Compound, Symmetry, System, Theory, Remark, Result
GaAl3P2As2, No. 25, at 4.5 GPa, PBEsol, without LO-TO splitting, top zone-centre optical mode 460 cm-1
FeCoNi4, No. 25, -, HSE06, -, density of states N(E) averaged over approximately EF ± 0.4 eV 0.390 states/eV per atom; spin polarisation near the Fermi level -45.38 %; maximum site-projected spin moment 3.358 μ_B
Hf2SnPtS8, No. 12, -, PBEsol, -, lowest zone-centre optic mode frequency (negative when imaginary) -71.56 cm-1
Cd2Be4S5Se, No. 160, -, HSE06, -, lowest zone-centre optic mode frequency (negative when imaginary) 36.60 cm-1
Ag2P2O7, No. 12, +1.12% shear strain between [001] and [010], MACE-MPA-0 (machine-learned potential), -, strain energy 0.156 meV per atom; σ_shear 0.325 GPa
B4PAsSb2, No. 25, -, PBEsol, -, V/N 15.0 Å3/atom
Mg2AuAg, No. 119, -, r²SCAN, -, product of resistivity and electron mean free path in the ab plane 12.58 10⁻¹⁶ Ω m²; ρλ product along [001] 19.42 10⁻¹⁶ Ω m²; energy difference ΔE with respect to the Fm-3m phase 53.86 meV per atom
Hf2TiS6, No. 164, -1% biaxial strain in the (0001) plane, r2SCAN+D3(BJ), -, computed direct band gap 0.767 eV
RbLiCaTe2, No. 119, -, PBEsol, -, lowest zone-centre optic mode frequency (negative when imaginary) 35.09 cm-1; mean electronic dielectric constant ε∞ 4.618; isotropically averaged refractive index n(λ → ∞) 2.149; optical birefringence (extraordinary minus ordinary) -0.023
CdBeSSe, No. 115, -, r²SCAN, -, electron band mass 0.21 m0
Ca2Cu3Si, No. 166, -, PBEsol, -, "elastic modulus C33 135.9 GPa; elastic modulus C44 37.79 GPa; direction-averaged Drude plasma frequency 4.913 eV; Drude plasma frequency for light polarized in the basal plane 4.389 eV; bare c-axis plasma frequency ωp,c 5.820 eV; direction-averaged ρλ 13.13 10⁻¹⁶ Ω m²"
Cs2Rb3LiF6, C2, -, MS0, -, electron band mass 0.59 m0